Calculated properties

formula & space group & system & theory & remark & binding energy of the solute–vacancy pair (positive values mean binding) [eV] \\
\hline
zirconium nitride & Fm3̄m & vacancy-mediated migration of Li, on Zr's site, paired with a vacancy of Zr & optB86b-vdW on r²SCAN geometries & not checked against measurements & 0.00 \\
vanadium aluminum carbide & P6₃/mmc & vacancy-mediated migration of Si, on Al's site, paired with a vacancy of Al & DFT-r2SCAN & not checked against measurements & 0.23 \\
titanium nitride & Fm3̄m & vacancy-mediated migration of Pd, on N's site, paired with a vacancy of N & DFT-r2SCAN & not checked against measurements & 0.05 \\
tantalum disilicide & P6₂22 & vacancy-mediated migration of Au, on Ta's site, paired with a vacancy of Ta & DFT-r2SCAN & not checked against measurements & 0.29 \\
molybdenum phosphide & P6̄m2 & vacancy-mediated migration of Cu, on Mo's site, paired with a vacancy of Mo & optB86b-vdW on r²SCAN geometries & not checked against measurements; a structure wasn't relaxed in its final electronic state & 0.15 \\
nickel monoaluminide & Pm3̄m & vacancy-mediated migration of Mg, on Al's site, paired with a vacancy of Al & optB86b-vdW on r²SCAN geometries & not checked against measurements & 0.09 \\
scandium trialuminide & Pm3̄m & vacancy-mediated migration of Ga, on Al's site, paired with a vacancy of Al & PBEsol on r²SCAN geometries & not checked against measurements & 0.08 \\
nickel monosilicide & Pnma & vacancy-mediated migration of Al, on Si's site, paired with a vacancy of Si, axes b < a < c & RPBE on r²SCAN geometries & not checked against measurements & -0.07 \\
tantalum carbide & Fm3̄m & vacancy-mediated migration of Ni, on C's site, paired with a vacancy of C & optB86b-vdW on r²SCAN geometries & not checked against measurements & 0.08 \\
intermetallic RuTi & Pm3̄m & vacancy-mediated migration of Cu, on Ru's site, paired with a vacancy of Ru & RPBE on r²SCAN geometries & not checked against measurements & 0.03 \\
ruthenium aluminide & Pm3̄m & vacancy-mediated migration of Co, on Ru's site, paired with a vacancy of Ru & RPBE on r²SCAN geometries & not checked against measurements & 0.00 \\
TiC & Fm-3m & Ag migration by the vacancy mechanism, on C's site, paired with a vacancy of C & DFT-r2SCAN & not checked against measurements & 0.12 \\
zirconium diboride & P6/mmm & vacancy-mediated migration of W, on Zr's site, paired with a vacancy of Zr & DFT-r2SCAN & not checked against measurements; may not be converged with the cell's size & 0.68 \\
dimolybdenum carbide & Pbcn & vacancy-mediated migration of Cu, on Mo's site, paired with a vacancy of Mo, axes a < c < b & PBEsol on r²SCAN geometries & not checked against measurements & 0.32 \\
tungsten carbide & P6̄m2 & vacancy-mediated migration of Cu, on C's site, paired with a vacancy of C & PBEsol on r²SCAN geometries & not checked against measurements & 0.35 \\
TiSi2 & Fddd & Fe migration by the vacancy mechanism, on Ti's site, paired with a vacancy of Ti, axes a < b < c & DFT-r2SCAN & not checked against measurements & 0.36 \\
hafnium nitride & Fm3̄m & vacancy-mediated migration of Ru, on N's site, paired with a vacancy of N & RPBE on r²SCAN geometries & not checked against measurements & 0.03 \\
TiAlN₂ (titanium aluminum nitride) & I4₁/amd & Au–vacancy pair moving on the N sublattice, an ordered alloy & RPBE on r²SCAN geometries & not checked against measurements & 1.06 \\
tantalum nitride & P6̄m2 & vacancy-mediated migration of W, on Ta's site, paired with a vacancy of Ta & RPBE on r²SCAN geometries & not checked against measurements & 0.23 \\
copper dialuminide & I4/mcm & vacancy-mediated migration of Na, on Al's site, paired with a vacancy of Al & PBEsol on r²SCAN geometries & not checked against measurements & 1.01 \\
tantalum hemicarbide & P3̄m1 & vacancy-mediated migration of Ag, on Ta's site, paired with a vacancy of Ta & PBEsol on r²SCAN geometries & not checked against measurements & 0.97 \\
titanium trialuminide & I4/mmm & vacancy-mediated migration of In, on Al's site, paired with a vacancy of Al & DFT-r2SCAN & not checked against measurements & 0.20 \\
Mo2N & I41/amd & Al migration by the vacancy mechanism, on Mo's site, paired with a vacancy of Mo & PBEsol on r²SCAN geometries & not checked against measurements; the host's order may not be its lowest; the perfect host can distort, which makes this less sure; may not be converged with the cell's size & 0.01 \\
molybdenum disilicide & I4/mmm & vacancy-mediated migration of Ge, on Si's site, paired with a vacancy of Si & PBEsol on r²SCAN geometries & not checked against measurements; may not be converged with the cell's size & 0.19 \\